DFT results

With RPBE on rescaled rev-vdW-DF2 geometries, we obtain for substitutional I at a site 2.2 Å below the Ir(111) surface (remark: the same calculation in rev-vdW-DF2 missed its lab check on pure metals) an incorporation energy of I in place of Ir (I supplied by gaseous HI minus ½ H$_2$, displaced atom going to crystalline Ir) of 4.42 eV and a seg. energy (ref. like site at depth 4.4 Å, negative favors this site) of -0.50 eV. With HSE06 ΔSCF on r2SCAN+rVV10 geometries, we obtain for a surface O atom (bonded to Si, and to Si of the adsorbate; 0.1 Å above the adsorbate-free surface's top heavy atom) beside the adsorbed product of the step O-H* + SiHCl3 → O-SiHCl2* + HCl on α-cristobalite SiO$_2$(101) surface with 4.9 single silanol groups per nm² (adsorbed at a surface density of 0.61 × 10¹⁴ per cm²) (remark: its lab check passed, but had no case like this; the product may have lower forms) an O 1s core-electron binding energy (CEBE) from the adsorbate-free substrate's vacuum level on a scale anchored to one measured line of 538.59 eV and an O 1s binding energy shift relative to the substrate peak of 0.64 eV. Calculations on YAgSb2 (P4/nmm) (r2SCAN structure) with r2SCAN + Boltzmann transport with a constant mean free path (remark: this method missed its lab check; a component's sign depends on the scattering that is assumed; may not be converged; the bands' parts of the mean Hall coefficient nearly cancel, so unequal scattering could change even its sign; so anisotropic that a polycrystal's value can lie far from the mean) yield an initial slope dρ_H/dB of the ordinary Hall resistivity for B ∥ a at 295 K (negative if electron-like) of -3.92 ×10⁻¹⁰ m³/C, a low-field ordinary Hall coeff. (295 K, B ∥ c, n-type negative) of 1.14 ×10⁻¹⁰ m³/C and a direction-averaged ordinary low-field Hall coefficient R$_H$ at 295 K (negative for electrons) of -2.23 ×10⁻¹⁰ m³/C. Calculations on the gas-phase reaction Al(C2H5)2(acac) → Al(CH3C(O)CHC(CH2)O)(C2H5) + C2H6 (acac: acetylacetonate) with ωB97M(2)//PBE0-D3(BJ) (remark: the same calculation in ωB97M-V missed its lab check on main-group barriers) yield an activation enthalpy at 298 K (one step) of 226.1 kJ/mol.